Relaxed structures from a DFT study of interstitial B at the 30° Shockley partial in Ge (Fd-3m)

They can include metastable forms and reference structures, such as a clean host or a free molecule. Learned potentials proposed many of the starting structures, and made any amorphous part.

The defect in the dipole's cell (BGe576, charge +1), relaxed in r2SCAN:
577
Lattice="21.4749 -19.7064 0.976 20.3655 19.7064 -0.8394 0 0 16.0607" pbc="T T T"
Ge 12.511 9.415 -0.345
Ge 28.769 10.259 -0.27
Ge 17.224 6.141 -0.167
Ge 26.495 6.963 -0.174
Ge 19.524 9.415 -0.156
Ge 26.471 9.413 -0.192
Ge 14.851 10.225 -0.226
Ge 14.877 12.697 -0.213
Ge 17.279 3.683 -0.094
Ge 24.249 3.686 -0.065
Ge 24.189 6.14 -0.129
Ge 19.545 6.956 -0.135
Ge 21.843 10.233 -0.148
Ge 21.85 12.692 -0.123
Ge 17.214 13.513 -0.139
Ge 24.164 13.514 -0.145
Ge 17.274 15.978 -0.057
Ge 24.201 15.971 -0.082
Ge 21.946 2.86 -0.046
Ge 19.614 16.809 -0.035
Ge 19.748 -0.416 0.089
Ge 15.197 0.404 0.074
Ge 22.047 0.405 0.071
Ge 12.932 -0.429 0.154
Ge 12.968 -2.899 0.287
Ge 26.898 -2.866 0.271
Ge 29.307 -6.978 0.418
Ge 31.596 -3.661 0.427
Ge 10.745 -6.298 0.464
Ge 31.64 -6.143 0.511
Ge 10.738 -3.892 0.459
Ge 8.408 -7.017 0.587
Ge 34.39 -0.759 0.619
Ge 34.027 -3.115 0.665
Ge 6.137 -2.892 0.7
Ge 6.2 -0.408 0.873
Ge 3.944 0.43 0.97
Ge 41.272 -0.424 1.112
Ge 38.979 0.428 1.167
Ge 4.232 2.887 1.202
Ge 6.601 3.686 1.28
Ge 6.646 6.153 1.368
Ge 34.564 3.756 1.543
Ge 34.586 6.205 1.549
Ge 8.996 6.935 1.578
Ge 11.343 10.261 1.635
Ge 13.711 6.132 1.742
Ge 29.958 7.018 1.693
Ge 29.943 9.457 1.705
Ge 9.597 -0.651 1.792
Ge 11.433 2.809 1.751
Ge 32.253 3.012 1.813
Ge 13.754 3.667 1.83
Ge 27.669 6.155 1.822
Ge 16.04 6.952 1.822
Ge 16.029 9.416 1.794
Ge 18.356 10.234 1.845
Ge 25.312 10.228 1.823
Ge 25.311 12.678 1.842
Ge 18.46 2.861 1.938
Ge 25.425 2.866 1.943
Ge 20.773 3.679 1.947
Ge 27.72 3.699 1.891
Ge 20.714 6.135 1.882
Ge 23.026 6.955 1.877
Ge 23.002 9.409 1.857
Ge 18.372 12.697 1.872
Ge 20.698 13.516 1.892
Ge 23.071 16.807 1.948
Ge 25.559 0.409 2.033
Ge 20.748 15.976 1.965
Ge 16.288 -0.419 2.133
Ge 23.257 -0.418 2.066
Ge 30.109 -0.392 2.086
Ge 11.746 0.383 2.133
Ge 18.587 0.407 2.093
Ge 18.762 -16.802 2.199
Ge 21.089 -15.982 2.175
Ge 21.071 -3.688 2.21
Ge 16.422 -2.875 2.225
Ge 23.384 -2.872 2.216
Ge 21.14 -13.521 2.252
Ge 16.527 -12.683 2.311
Ge 23.467 -12.706 2.265
Ge 16.526 -10.231 2.336
Ge 23.481 -10.244 2.297
Ge 18.839 -9.415 2.295
Ge 25.811 -9.433 2.344
Ge 18.814 -6.96 2.28
Ge 25.799 -6.968 2.323
Ge 14.173 -6.161 2.349
Ge 21.128 -6.145 2.269
Ge 14.129 -3.707 2.292
Ge 28.097 -3.682 2.319
B 33.966 0.179 2.252
Ge 28.129 -6.15 2.403
Ge 9.579 -3.007 2.432
Ge 30.425 -2.824 2.401
Ge 30.489 -10.285 2.508
Ge 11.896 -9.454 2.465
Ge 11.882 -7.016 2.483
Ge 32.83 -6.958 2.564
Ge 7.252 -6.213 2.612
Ge 35.172 -6.151 2.749
Ge 7.274 -3.776 2.652
Ge 35.211 -3.662 2.818
Ge 7.575 0.376 2.797
Ge 32.132 0.727 2.756
Ge 37.573 -2.868 2.916
Ge 2.827 -0.427 2.968
Ge 0.543 0.422 3.028
Ge 37.756 -0.392 3.134
Ge 7.8 2.823 3.269
Ge 35.535 0.59 3.455
Ge 35.715 3.038 3.551
Ge 10.175 6.077 3.622
Ge 33.431 7.02 3.583
Ge 10.172 3.581 3.684
Ge 31.087 6.326 3.725
Ge 12.51 6.933 3.721
Ge 12.513 9.418 3.671
Ge 28.786 10.244 3.742
Ge 31.089 3.923 3.775
Ge 17.219 6.135 3.847
Ge 26.506 6.97 3.835
Ge 26.478 9.421 3.82
Ge 14.847 10.243 3.78
Ge 14.865 12.722 3.797
Ge 14.95 2.851 3.882
Ge 28.872 2.887 3.905
Ge 17.273 3.675 3.922
Ge 24.256 3.683 3.945
Ge 24.201 6.139 3.883
Ge 19.541 6.953 3.879
Ge 19.525 9.413 3.855
Ge 21.844 10.233 3.865
Ge 21.858 12.692 3.887
Ge 17.205 13.528 3.872
Ge 24.176 13.514 3.865
Ge 17.249 15.995 3.948
Ge 24.223 15.973 3.925
Ge 28.883 0.408 4.049
Ge 21.953 2.861 3.965
Ge 19.592 16.812 3.979
Ge 19.797 -0.415 4.089
Ge 26.622 -0.419 4.105
Ge 15.075 0.4 4.121
Ge 22.095 0.407 4.071
Ge 22.221 -16.814 4.174
Ge 24.561 -15.984 4.194
Ge 17.668 -15.934 4.249
Ge 17.596 -3.692 4.233
Ge 24.563 -3.696 4.247
Ge 19.9 -2.869 4.205
Ge 12.767 -0.455 4.23
Ge 17.682 -13.482 4.305
Ge 24.62 -13.523 4.276
Ge 19.998 -12.683 4.271
Ge 26.96 -12.714 4.341
Ge 19.999 -10.227 4.301
Ge 22.319 -9.419 4.302
Ge 15.346 -6.965 4.344
Ge 22.294 -6.962 4.287
Ge 24.616 -6.154 4.315
Ge 17.653 -6.145 4.289
Ge 12.971 -2.902 4.308
Ge 26.879 -2.867 4.288
Ge 13.069 -10.254 4.441
Ge 26.985 -10.244 4.366
Ge 15.369 -9.415 4.355
Ge 29.331 -6.949 4.439
Ge 29.325 -9.434 4.486
Ge 10.698 -6.169 4.486
Ge 31.668 -6.094 4.535
Ge 10.682 -3.707 4.489
Ge 31.676 -3.595 4.48
Ge 8.405 -7.016 4.601
Ge 6.182 -2.925 4.703
Ge 34.051 -2.808 4.846
Ge 6.398 -0.459 4.816
Ge 4.097 0.409 4.93
Ge 41.196 -0.42 5.141
Ge 38.903 0.427 5.194
Ge 32.212 0.73 5.232
Ge 4.256 2.877 5.203
Ge 6.616 3.679 5.274
Ge 34.364 -0.377 5.38
Ge 6.657 6.149 5.371
Ge 34.57 3.852 5.569
Ge 34.587 6.276 5.59
Ge 9.002 6.936 5.587
Ge 11.344 10.267 5.648
Ge 32.268 3.099 5.725
Ge 11.404 2.79 5.78
Ge 13.738 3.648 5.849
Ge 13.701 6.119 5.76
Ge 27.658 6.164 5.846
Ge 16.033 6.947 5.833
Ge 29.943 7.042 5.771
Ge 16.025 9.415 5.798
Ge 29.937 9.475 5.753
Ge 25.312 10.225 5.837
Ge 18.467 2.857 5.947
Ge 27.7 3.71 5.9
Ge 20.718 6.134 5.892
Ge 23.029 6.953 5.886
Ge 23.003 9.406 5.868
Ge 18.356 10.231 5.854
Ge 18.375 12.695 5.873
Ge 25.307 12.673 5.861
Ge 20.702 13.516 5.898
Ge 23.081 16.808 5.949
Ge 30.179 -0.364 6.032
Ge 25.41 2.869 5.969
Ge 20.776 3.679 5.958
Ge 20.755 15.976 5.963
Ge 16.326 -0.421 6.099
Ge 23.216 -0.418 6.12
Ge 18.617 0.405 6.074
Ge 25.502 0.413 6.107
Ge 18.763 -16.81 6.232
Ge 21.087 -15.978 6.2
Ge 21.068 -3.687 6.228
Ge 16.427 -2.876 6.232
Ge 23.379 -2.871 6.235
Ge 21.136 -13.518 6.271
Ge 16.538 -12.659 6.333
Ge 23.463 -12.699 6.284
Ge 23.482 -10.237 6.314
Ge 18.843 -9.406 6.315
Ge 18.813 -6.954 6.302
Ge 25.803 -6.961 6.339
Ge 21.127 -6.143 6.289
Ge 14.134 -3.71 6.312
Ge 28.094 -3.667 6.336
Ge 11.576 0.355 6.255
Ge 16.531 -10.212 6.357
Ge 25.813 -9.426 6.362
Ge 11.885 -7.018 6.446
Ge 14.178 -6.163 6.357
Ge 28.134 -6.137 6.416
Ge 30.423 -2.804 6.412
Ge 30.493 -10.284 6.521
Ge 11.895 -9.455 6.454
Ge 32.836 -6.952 6.581
Ge 7.246 -6.221 6.633
Ge 9.548 -3 6.58
Ge 7.253 -3.785 6.699
Ge 35.179 -6.156 6.778
Ge 35.223 -3.681 6.853
Ge 37.581 -2.878 6.949
Ge 2.889 -0.423 6.914
Ge 7.396 0.413 6.915
Ge 0.601 0.42 6.978
Ge 37.748 -0.407 7.215
Ge 9.531 -0.648 7.252
Ge 7.765 2.845 7.3
Ge 35.456 0.468 7.403
Ge 35.666 2.934 7.521
Ge 10.166 6.08 7.639
Ge 33.421 7.051 7.619
Ge 10.154 3.587 7.704
Ge 31.121 6.224 7.748
Ge 12.505 6.932 7.735
Ge 12.514 9.415 7.681
Ge 31.127 3.777 7.786
Ge 26.469 9.417 7.839
Ge 14.854 10.226 7.793
Ge 28.766 10.265 7.766
Ge 14.883 12.696 7.804
Ge 14.966 2.849 7.893
Ge 28.857 2.91 7.914
Ge 17.282 3.678 7.931
Ge 17.228 6.134 7.853
Ge 24.187 6.142 7.903
Ge 19.548 6.954 7.89
Ge 26.491 6.967 7.857
Ge 19.528 9.412 7.866
Ge 21.846 10.231 7.877
Ge 21.854 12.689 7.899
Ge 17.22 13.512 7.882
Ge 24.168 13.512 7.88
Ge 24.204 15.969 7.94
Ge 29.015 0.458 8.028
Ge 21.942 2.861 7.985
Ge 24.244 3.688 7.966
Ge 17.284 15.974 7.954
Ge 19.624 16.806 7.988
Ge 19.745 -0.415 8.122
Ge 26.728 -0.408 8.099
Ge 15.2 0.402 8.103
Ge 22.042 0.406 8.106
Ge 22.241 -16.816 8.18
Ge 24.577 -15.988 8.197
Ge 19.89 -2.869 8.224
Ge 12.935 -0.43 8.183
Ge 17.623 -15.968 8.259
Ge 17.667 -13.51 8.323
Ge 24.627 -13.526 8.283
Ge 19.985 -12.694 8.288
Ge 26.967 -12.724 8.35
Ge 19.997 -10.236 8.317
Ge 22.317 -9.42 8.319
Ge 22.298 -6.962 8.303
Ge 17.642 -6.142 8.309
Ge 24.62 -6.148 8.33
Ge 17.587 -3.687 8.251
Ge 24.564 -3.689 8.263
Ge 12.969 -2.9 8.317
Ge 26.884 -2.862 8.305
Ge 26.987 -10.252 8.379
Ge 15.363 -9.413 8.377
Ge 15.334 -6.964 8.365
Ge 13.047 -10.214 8.469
Ge 29.324 -9.437 8.499
Ge 29.326 -6.953 8.453
Ge 10.745 -6.298 8.495
Ge 31.661 -6.098 8.549
Ge 10.739 -3.892 8.49
Ge 31.665 -3.601 8.492
Ge 8.406 -7.013 8.62
Ge 6.14 -2.895 8.724
Ge 34.038 -2.832 8.863
Ge 6.206 -0.41 8.891
Ge 3.952 0.43 8.983
Ge 41.31 -0.428 9.119
Ge 39.034 0.421 9.166
Ge 4.237 2.886 9.229
Ge 6.604 3.685 9.308
Ge 34.241 -0.382 9.359
Ge 6.648 6.152 9.396
Ge 34.564 3.79 9.561
Ge 34.585 6.228 9.593
Ge 8.997 6.934 9.606
Ge 29.943 7.043 9.75
Ge 11.346 10.257 9.66
Ge 9.595 -0.653 9.82
Ge 11.433 2.806 9.78
Ge 32.261 3.023 9.799
Ge 13.712 6.127 9.769
Ge 16.045 6.937 9.842
Ge 16.039 9.394 9.805
Ge 29.936 9.476 9.751
Ge 13.754 3.664 9.858
Ge 27.703 3.713 9.926
Ge 20.712 6.137 9.913
Ge 27.66 6.166 9.859
Ge 23.025 6.956 9.91
Ge 23 9.411 9.888
Ge 18.361 10.225 9.868
Ge 25.311 10.23 9.855
Ge 18.383 12.686 9.888
Ge 25.309 12.68 9.873
Ge 20.706 13.51 9.916
Ge 18.459 2.862 9.969
Ge 25.413 2.871 9.979
Ge 20.771 3.681 9.98
Ge 20.762 15.968 9.983
Ge 23.081 16.804 9.973
Ge 23.243 -0.416 10.11
Ge 30.085 -0.39 10.087
Ge 18.587 0.408 10.127
Ge 25.537 0.415 10.085
Ge 18.776 -16.813 10.226
Ge 21.095 -15.98 10.202
Ge 21.066 -3.688 10.242
Ge 23.377 -2.87 10.248
Ge 16.287 -0.418 10.167
Ge 11.745 0.38 10.162
Ge 21.143 -13.522 10.281
Ge 16.528 -12.674 10.347
Ge 23.468 -12.705 10.295
Ge 23.482 -10.244 10.328
Ge 18.839 -9.412 10.327
Ge 18.813 -6.959 10.313
Ge 21.126 -6.143 10.301
Ge 14.128 -3.704 10.324
Ge 16.422 -2.873 10.258
Ge 16.527 -10.226 10.371
Ge 25.811 -9.433 10.374
Ge 25.797 -6.969 10.353
Ge 14.172 -6.157 10.382
Ge 28.126 -6.15 10.432
Ge 28.082 -3.683 10.351
Ge 30.403 -2.823 10.424
Ge 32.236 0.655 10.394
Ge 30.492 -10.287 10.536
Ge 11.891 -9.443 10.508
Ge 11.879 -7.007 10.52
Ge 9.577 -3.008 10.463
Ge 32.843 -6.964 10.586
Ge 7.25 -6.213 10.646
Ge 7.271 -3.775 10.683
Ge 35.195 -6.185 10.774
Ge 35.249 -3.716 10.835
Ge 7.569 0.373 10.825
Ge 37.614 -2.903 10.943
Ge 2.858 -0.431 10.985
Ge 0.586 0.418 11.033
Ge 37.913 -0.443 11.152
Ge 35.661 0.409 11.216
Ge 7.799 2.819 11.299
Ge 35.708 2.888 11.497
Ge 10.174 6.071 11.65
Ge 33.43 7.02 11.621
Ge 10.17 3.576 11.713
Ge 12.509 6.924 11.748
Ge 12.514 9.405 11.695
Ge 31.104 3.889 11.778
Ge 31.094 6.298 11.754
Ge 14.862 10.191 11.795
Ge 28.782 10.25 11.787
Ge 14.897 12.646 11.79
Ge 14.949 2.853 11.913
Ge 28.873 2.895 11.926
Ge 17.218 6.136 11.878
Ge 24.197 6.142 11.918
Ge 19.54 6.954 11.911
Ge 26.501 6.974 11.874
Ge 19.523 9.414 11.887
Ge 26.474 9.425 11.856
Ge 21.843 10.234 11.897
Ge 21.857 12.693 11.919
Ge 17.222 13.494 11.896
Ge 24.175 13.515 11.898
Ge 21.951 2.863 12
Ge 17.272 3.676 11.955
Ge 24.252 3.687 11.983
Ge 17.287 15.956 11.964
Ge 24.222 15.974 11.958
Ge 19.62 16.798 12.003
Ge 19.794 -0.412 12.127
Ge 26.648 -0.414 12.134
Ge 22.091 0.409 12.114
Ge 28.916 0.424 12.072
Ge 22.23 -16.816 12.197
Ge 24.566 -15.986 12.222
Ge 19.897 -2.867 12.239
Ge 15.072 0.401 12.153
Ge 17.642 -15.975 12.259
Ge 17.675 -13.517 12.33
Ge 24.622 -13.525 12.305
Ge 19.99 -12.697 12.298
Ge 19.995 -10.239 12.33
Ge 22.315 -9.424 12.332
Ge 22.292 -6.966 12.317
Ge 24.614 -6.154 12.344
Ge 17.651 -6.145 12.322
Ge 17.595 -3.692 12.266
Ge 24.556 -3.696 12.277
Ge 12.969 -2.9 12.34
Ge 26.87 -2.865 12.316
Ge 12.764 -0.453 12.262
Ge 26.961 -12.717 12.37
Ge 26.985 -10.248 12.395
Ge 15.368 -9.414 12.388
Ge 15.345 -6.965 12.377
Ge 13.069 -10.255 12.478
Ge 29.324 -9.44 12.514
Ge 29.331 -6.957 12.463
Ge 10.695 -6.164 12.522
Ge 10.679 -3.703 12.523
Ge 31.687 -3.618 12.485
Ge 8.401 -7.01 12.641
Ge 31.671 -6.111 12.552
Ge 6.181 -2.924 12.736
Ge 34.089 -2.891 12.837
Ge 6.396 -0.458 12.852
Ge 4.094 0.406 12.967
Ge 32.337 0.63 12.967
Ge 34.487 -0.451 13.148
Ge 41.289 -0.438 13.155
Ge 39.025 0.416 13.19
Ge 4.254 2.875 13.235
Ge 6.615 3.675 13.304
Ge 6.654 6.144 13.401
Ge 34.596 3.771 13.536
Ge 34.598 6.213 13.597
Ge 9 6.927 13.616
Ge 32.305 2.978 13.678
Ge 11.342 10.249 13.673
Ge 11.402 2.79 13.812
Ge 13.7 6.119 13.792
Ge 29.956 7.016 13.8
Ge 16.026 9.409 13.837
Ge 29.943 9.456 13.785
Ge 13.736 3.648 13.881
Ge 27.71 3.706 13.928
Ge 20.714 6.137 13.927
Ge 27.662 6.161 13.877
Ge 16.032 6.944 13.87
Ge 23.026 6.956 13.921
Ge 22.999 9.409 13.903
Ge 18.356 10.227 13.891
Ge 25.308 10.227 13.872
Ge 18.377 12.69 13.913
Ge 25.304 12.676 13.896
Ge 20.703 13.514 13.935
Ge 30.292 -0.372 13.992
Ge 18.464 2.862 13.982
Ge 25.419 2.868 13.999
Ge 20.774 3.682 13.993
Ge 20.758 15.974 14.003
Ge 23.083 16.808 13.987
Ge 16.322 -0.42 14.131
Ge 18.612 0.409 14.109
Ge 25.53 0.412 14.14
Ge 18.769 -16.817 14.242
Ge 21.09 -15.981 14.222
Ge 23.235 -0.417 14.153
Ge 21.138 -13.522 14.298
Ge 23.463 -12.701 14.313
Ge 23.481 -10.24 14.343
Ge 18.84 -9.414 14.343
Ge 18.812 -6.96 14.332
Ge 21.125 -6.144 14.319
Ge 14.133 -3.71 14.344
Ge 21.068 -3.688 14.26
Ge 16.425 -2.875 14.263
Ge 23.379 -2.871 14.267
Ge 11.573 0.356 14.287
Ge 16.535 -12.677 14.351
Ge 16.528 -10.227 14.383
Ge 25.812 -9.43 14.39
Ge 25.801 -6.964 14.366
Ge 14.177 -6.163 14.388
Ge 28.133 -6.145 14.439
Ge 28.091 -3.673 14.353
Ge 30.422 -2.82 14.402
Ge 30.489 -10.295 14.549
Ge 11.895 -9.456 14.486
Ge 11.884 -7.02 14.479
Ge 32.833 -6.977 14.6
Ge 9.545 -2.996 14.613
Ge 7.242 -6.216 14.669
Ge 7.25 -3.781 14.734
Ge 35.21 -6.272 14.758
Ge 35.282 -3.838 14.78
Ge 37.611 -2.933 14.955
Ge 2.891 -0.424 14.963
Ge 0.6 0.416 15.034
Ge 7.39 0.413 14.953
Ge 35.666 0.449 15.099
Ge 37.913 -0.473 15.17
Ge 9.527 -0.645 15.287
Ge 7.763 2.845 15.333
Ge 35.672 2.901 15.531
Ge 33.435 7.017 15.625
Ge 10.152 3.587 15.737
Ge 10.165 6.08 15.671
Ge 31.17 3.683 15.779
Ge 31.149 6.156 15.759
Ge 12.504 6.932 15.768
Ge 14.964 2.851 15.925
Ge 28.876 2.894 15.935
Ge 29.11 0.449 16.028
Ge 26.793 -0.412 16.117
Ge 22.233 -16.818 16.211
Ge 24.572 -15.992 16.228
Ge 17.624 -15.98 16.275
Ge 17.665 -13.518 16.344
Ge 24.623 -13.531 16.314
Ge 19.985 -12.7 16.316
Ge 19.996 -10.24 16.345
Ge 22.317 -9.423 16.348
Ge 22.3 -6.963 16.331
Ge 17.64 -6.146 16.337
Ge 17.587 -3.69 16.281
Ge 24.573 -3.688 16.291
Ge 19.89 -2.87 16.254
Ge 26.963 -12.731 16.38
Ge 26.979 -10.261 16.408
Ge 15.362 -9.423 16.402
Ge 15.334 -6.972 16.393
Ge 24.624 -6.148 16.358
Ge 13.052 -10.24 16.488
Ge 29.315 -9.455 16.528
